DFT results

a layer of atomic N on the Co/Si-terminated CoSi(100) surface (10.3 N atoms/nm²) was studied in BEEF-vdW on rescaled rev-vdW-DF2 geometries (remark: the same calculation in rev-vdW-DF2 missed its lab check on pure metals; the clean slab may be magnetic; metastable, as a structure with another adatom moved lies over 1 eV lower), where its mean adsorption energy per adsorbed N atom with respect to gaseous NH3 minus 3/2 H2, negative = exothermic equals 1.23 eV.